In4NAs3 (P3m1); DFT-PBEsol; lowest optical phonon at the zone centre (negative if imaginary) 31.49 cm⁻¹